Crystal; Space group; System; Theory; Remark; Result
palladium (Pd); -; -; r2SCAN; -; "density of states within about 0.2 eV of the Fermi level 2.047 states/eV per atom; mean Fermi velocity 2.933 10⁵ m/s"
Ba3SnO5; I4/mcm; -; rigid-ion Morse (force field); -; bulk modulus 52 GPa
Cs4NBr; P-43m; -; PBEsol; -; "lattice constant a 7.349 Å; density 2.617 g/cm³; mean distance to the nearest neighbour 2.893 Å; mean distance from Br to its 4 nearest neighbours 3.616 Å"
ordered Hf0.5Ti0.5S2; P2/m; two-dimensional structure, 1-layer; MACE-MPA-0+D3(BJ) (machine-learned potential); -; cleavage energy 0.41 J/m²
ScSbSeTe2; R3m; sheet, 2 layers; rVV10; doubtful; ionization energy 4.46 eV
ZnHfSb2; R3m; -; PET-OMat-S (machine-learned potential); -; volume 32.4 Å³ per atom
(11-20) ordered Mg0.5Cd0.25Zn0.25O surface; P3m1; slab thickness = 6.6 Å; PBE0@PBE; -; electron affinity 3.24 eV
(100) ZrGa2-type TiAl2 surface; -; slab thickness = 7.9 Å; PBE; -; "mean distance to the nearest neighbour 2.756 Å; distance between the film's outermost nuclei 6.106 Å; shortest distance between two atoms 2.734 Å"
KAg; P4/mmm; -; r2SCAN+D4; -; density of states within about 0.4 eV of the Fermi level 0.159 states/eV per atom
zirconium dioxide (ZrO2); -; (001) surface slab, ≈14 Å thick, O → S substitution at the outermost O sites; PBE; -; "mean distance to the nearest neighbour 2.133 Å; height between the outermost atoms 13.51 Å; distance from a replaced site to the nearest atom of the rest of the film 2.434 Å"
ScAuSi; P-6m2; Ag substituting for Au, 1 in 8; r2SCAN; -; substitution energy 1.03 eV
(100) Mg2Cu2SnSb surface; Pmn21; slab thickness = 6.5 Å; r2SCAN; -; density of states within about 0.2 eV of the Fermi level 0.477 states/eV per atom